DFT results

LDA run on rock-salt MgS(001) surface, 15.5 Å slab finished: E_vac − E_VBM = 5.8 eV
PBE run on CdO3Zn2(010) surface (Imm2), 15.3 Å slab finished: E_vac − E_VBM = 6.1 eV
rev-vdW-DF2 run on BiSb3Sn2Te8 (Pm), atomically thin sheet, layer count 1 finished: E_vac − E_VBM = 5.1 eV
HSE06@PBE run on epsilon-Bi2O3(001) surface, 5.6 Å slab finished: E_vac − E_VBM = 7.2 eV